Simulation summary

W at the Σ5 (001) twist grain boundary in bcc Mo, substituting for Mo, 2.01 solute atoms per nm² by r²SCAN (remark: the solute's site lies off the boundary plane) → nearest-neighbour W–Mo spacing (minimum) 2.69 Å, net atomic charge of the W solute from Bader analysis -0.16 e, segregation-induced normal expansion of the grain boundary, relative to the undecorated boundary 0.00 Å